Calculated properties

Q: What does DFT (r2SCAN) give for rhombohedral (R3m) InGaZnO4 in which 6.25% of the In is replaced by Si ([Si] = 7.7×10²⁰ cm⁻³) (crystal with Ga and Zn in separate layers, periodic array of neutral dopants, at the undoped r2SCAN lattice, site symmetry 3m) (remark: not checked against measurements)?
A: The mean nearest-neighbor distance of Si is 1.865 Å, the shortest nearest-neighbor distance of Si is 1.853 Å, the longest nearest-neighbor distance of Si is 1.877 Å, the displacement of Si from the lattice site is 0.01 Å and the mean nearest-neighbor distance of the replaced atom in the undoped host is 2.188 Å.

Task: estimate the DFT (r2SCAN) result for rhombohedral (R3m) InGaZnO4 in which 6.25% of the Zn is replaced by Si ([Si] = 7.7×10²⁰ cm⁻³) (crystal with Ga and Zn in separate layers, periodic array of neutral dopants, at the undoped r2SCAN lattice, site symmetry m) (remark: not checked against measurements).
Answer: mean nearest-neighbor distance of Si 1.664 Å, shortest nearest-neighbor distance of Si 1.663 Å, longest nearest-neighbor distance of Si 1.667 Å, displacement of Si from the lattice site 0.13 Å, mean nearest-neighbor distance of the replaced atom in the undoped host 1.987 Å and mean linear lattice strain if the cell were freed 0.133 %

Task: estimate the DFT (r2SCAN) result for ZnO (space group P6_3mc) doped with 8.8×10²⁰ cm⁻³ of Si replacing 2.08% of the Zn atoms (periodic array of neutral dopants, at the undoped r2SCAN lattice, site symmetry 3m) (remark: not checked against measurements).
Answer: mean nearest-neighbor distance of Si 1.661 Å, shortest nearest-neighbor distance of Si 1.661 Å, longest nearest-neighbor distance of Si 1.662 Å, displacement of Si from the lattice site 0.02 Å and mean nearest-neighbor distance of the replaced atom in the undoped host 1.973 Å